Calculated properties

Crystal	Symmetry	System	Theory	Remark	¹⁴N isotropic hyperfine coupling constant [MHz]	Axial part b of the ¹⁴N hyperfine interaction (A∥ = a_iso + 2b) [MHz]	¹⁴N nuclear quadrupole coupling constant [MHz]	Voronoi spin population of the atom [electrons]
wurtzite AlN	P63mc, No. 186	Y(Al)-Zn(Al) pair, charge 0, spin 1/2, about Cs symmetry, nucleus: N with 3 Al at 1.85 to 1.87 Å and 1 Zn at 1.97 Å, 3.08 Å from the atom with the most spin, mean of 2 alike	DD-PBE0 on HSE06 geometries	-	3.40	3.74	0.92	0.069
α-GaN	-	Ir(i) defect, charge 0, spin 1/2, about Cs symmetry, nucleus: N with 3 Ga at 1.88 to 2.02 Å and 1 Ir at 1.99 Å, 1.99 Å from the atom with the most spin, mean of 2 alike	PBEsol on HSE06 geometries	-	5.87	9.43	-0.99	0.193
c-BN	-	Be(B)-H(i) pair, charge -1, spin 1/2, about C3v symmetry, nucleus: N with 4 B at 1.55 to 1.59 Å, 1.89 Å from the atom with the most spin, mean of 3 alike	PBEsol on HSE06 geometries	this charge is never the stable one	18.0	1.99	0.09	0.037